Simulation summary

Task: estimate the r2SCAN+rVV10 result for tetragonal AuFr₂Cl₄ (P4/mmm, tetragonal).
Answer: nearest neighbours (Au–Cl) 2.44 Å and nearest neighbours (Fr–Cl) 3.58 Å

Task: estimate the r2SCAN meta-GGA result for orthorhombic PdBa₂Si₃ (Fmmm, orthorhombic).
Answer: nearest neighbours (Si–Si) 2.41 Å, nearest neighbours (Pd–Si) 2.46 Å and nearest neighbours (Ba–Pd) 3.46 Å

Task: estimate the r2SCAN meta-GGA result for orthorhombic GaFe₆Ti (Cmmm, orthorhombic).
Answer: nearest neighbours (Fe–Fe) 2.50 Å, nearest neighbours (Fe–Ga) 2.52 Å and nearest neighbours (Ti–Fe) 2.52 Å

Task: estimate the r2SCAN meta-GGA result for Sr2Au15In2 (R-3m).
Answer: nearest neighbours (Au–Au) 2.77 Å, nearest neighbours (In–In) 2.87 Å and nearest neighbours (Sr–Au) 3.34 Å

Task: estimate the r2SCAN meta-GGA result for monoclinic MoNb₃Ta₆ (P2₁/m, monoclinic).
Answer: nearest neighbours (Ta–Mo) 2.76 Å, nearest neighbours (Ta–Nb) 2.82 Å and nearest neighbours (Ta–Ta) 2.83 Å

Q: What does r2SCAN+rVV10 give for triclinic C₂₁H₁₂ClN₃O (P1̄, triclinic)?
A: The nearest neighbours (C–H) is 1.08 Å, the nearest neighbours (C–N) is 1.16 Å, the nearest neighbours (C–O) is 1.36 Å, the nearest neighbours (C–C) is 1.38 Å and the nearest neighbours (C–Cl) is 1.74 Å.

Q: What does r2SCAN+rVV10 give for monoclinic TiOS (P2₁/m, monoclinic)?
A: The nearest neighbours (Ti–O) is 1.93 Å and the nearest neighbours (Ti–S) is 2.38 Å.

Q: What does r2SCAN+rVV10 give for monoclinic C₆Cl₁₀ (P2₁/c, monoclinic)?
A: The nearest neighbours (C–C) is 1.35 Å and the nearest neighbours (C–Cl) is 1.70 Å.

Task: estimate the r2SCAN meta-GGA result for cubic Ru₂FeV (Fm3̄m, cubic).
Answer: nearest neighbours (Fe–Ru) 2.58 Å and nearest neighbours (V–Ru) 2.58 Å

Task: estimate the r2SCAN meta-GGA result for tetragonal Sn₂IrRhSr (P4/nmm, tetragonal).
Answer: nearest neighbours (Ir–Sn) 2.65 Å, nearest neighbours (Rh–Sn) 2.65 Å and nearest neighbours (Sr–Sn) 3.42 Å

Q: What does r2SCAN+U give for tetragonal FeRbCsF₆ (I4̄m2, tetragonal)?
A: The nearest neighbours (Fe–F) is 1.77 Å, the nearest neighbours (Cs–F) is 3.09 Å and the nearest neighbours (Rb–F) is 3.09 Å.

Task: estimate the r2SCAN meta-GGA result for monoclinic ZnMg₂Ba₂ (C2/c, monoclinic).
Answer: nearest neighbours (Mg–Zn) 2.85 Å and nearest neighbours (Ba–Zn) 3.57 Å

Q: What does r2SCAN+rVV10 give for BaLuAgSe3 (Cmcm)?
A: The nearest neighbours (Ag–Se) is 2.59 Å, the nearest neighbours (Lu–Se) is 2.85 Å and the nearest neighbours (Ba–Se) is 3.22 Å.

Task: estimate the r2SCAN+rVV10 result for rhombohedral ScBe₂KCl₈ (R3̄, rhombohedral).
Answer: nearest neighbours (Be–Cl) 1.93 Å, nearest neighbours (Sc–Cl) 2.49 Å and nearest neighbours (K–Cl) 3.47 Å

Q: What does r2SCAN meta-GGA give for rhombohedral Sc₃CeLi₄Se₈ (R3̄m, rhombohedral)?
A: The nearest neighbours (Li–Se) is 2.70 Å, the nearest neighbours (Sc–Se) is 2.74 Å and the nearest neighbours (Ce–Se) is 2.90 Å.

Task: estimate the r2SCAN meta-GGA result for monoclinic Zn₁₁CuMg₁₇ (Cm, monoclinic).
Answer: nearest neighbours (Cu–Zn) 2.51 Å, nearest neighbours (Zn–Zn) 2.58 Å, nearest neighbours (Mg–Cu) 2.78 Å, nearest neighbours (Mg–Zn) 2.79 Å and nearest neighbours (Mg–Mg) 2.93 Å